{"compound": "TiSiGe", "space_group": "Amm2", "method": "MGGAC", "computed energy gap [eV]": 0.00}
{"compound": "cadmium metatantalate", "space_group": "#12", "method": "DD-r²SCANH", "computed energy gap [eV]": 6.30}
{"compound": "indium(III) sulfide", "space_group": "#62", "method": "HSEsol", "computed energy gap [eV]": 2.20, "measured": "In2S3 (β, I41/amd): band gap = 2.0 eV (direct)"}
{"compound": "RbLuO2", "space_group": "#166", "system": "with the lattice vectors of RbScO2", "method": "PBEsol", "computed energy gap [eV]": 2.99}
{"compound": "PbCN2", "space_group": "P63/mmc", "method": "HSE06", "computed energy gap [eV]": 1.36}
{"compound": "antimony oxybromide", "space_group": "#129", "system": "ε_biax = +3% in the (001) plane", "method": "PBEsol", "computed energy gap [eV]": 1.26}
{"compound": "Fr2PdH4", "space_group": "#139", "method": "r²SCAN", "computed energy gap [eV]": 2.51}
{"compound": "gallium niobate", "space_group": "#12", "method": "r²SCAN", "computed energy gap [eV]": 4.03}
{"compound": "CdCr2SnO6", "space_group": "#146", "method": "DD-RSH-CAM", "computed energy gap [eV]": 4.36}
{"compound": "AgAlGeS4", "space_group": "P1", "method": "LDA", "computed energy gap [eV]": 0.30}
{"compound": "aluminum nitride", "space_group": "#216", "system": "under an applied pressure of 3 GPa", "method": "HSE06", "computed energy gap [eV]": 4.59, "measured": "AlN (zincblende, F-43m) at ambient pressure: band gap = 5.4 eV (indirect)"}
{"compound": "ordered Mg0.25Hg0.5Zn0.25Te", "space_group": "#115", "system": "-0.5% uniaxial strain parallel to [001]", "method": "HSE06", "computed energy gap [eV]": 1.14}
{"compound": "BaNiTe2O8", "space_group": "#148", "system": "parallel spins", "method": "HSE06", "remark": "doubtful", "computed energy gap [eV]": 2.40}
{"compound": "Ga6AlAsSb6", "space_group": "#160", "system": "under an applied pressure of 4 GPa", "method": "r²SCAN", "computed energy gap [eV]": 0.00}
{"compound": "Pb2TiSnO6", "space_group": "#225", "method": "PBEsol+U", "computed energy gap [eV]": 2.56}
{"compound": "LaAlP2O6", "space_group": "#166", "method": "r²SCAN", "computed energy gap [eV]": 3.20}